DFT results

According to r²SCAN, Pt₁₂ZnSn₃ (No. 123) has a mean Bader effective charge Q_B of Pt of -0.38 e, a mean Bader effective charge Q_B of Zn of 0.79 e and a mean Bader effective charge Q_B of Sn of 1.25 e.
At the r2SCAN+rVV10 level, RbAgB₂Br₈ (No. 148) shows a formation energy of -0.79 eV per atom.
At the r²SCAN level, Sc2HfZn5 (I4/mmm) shows a theoretical band-gap energy (incl. SOC) of 0.00 eV.
According to r²SCAN, Sr₂Zn₄InGe₃ (No. 115) has a Drude plasma frequency of 4.29 eV, a Fermi velocity v_F (rms) of 8.49 ×10⁵ m/s, a figure of merit ρ_0λ of 25.8 ×10⁻¹⁶ Ω m², a minimum plasma frequency of 1.24 eV, a max. plasma freq. of 5.18 eV and a ρ × λ (best axis) of 18.1 ×10⁻¹⁶ Ω m².
At the r²SCAN level, scheelite-type potassium perrhenate shows a hole effective mass m_h* in the (001) plane of 7.1 m0 and an effective mass of holes in the c direction of 10 m0.
According to r²SCAN, HfZrNiSi₂ (No. 12) has an elastic stiffness constant C46 of 13.2 GPa.
At the r2SCAN+rVV10 shifted to the HSE06 gap level, CuSiF₆·4H₂O (No. 14) shows an index of refraction at 5° to the a-axis for a wavelength of 589 nm of 1.42, a b-axis refractive index at 589 nm of 1.42 and a principal refractive index at 589 nm (axis nearly normal to the ab plane) of 1.43.
According to r²SCAN, CaZnH4 (Cmcm) has a valence-band separation E_v1 − E_v2 of 0.10 eV.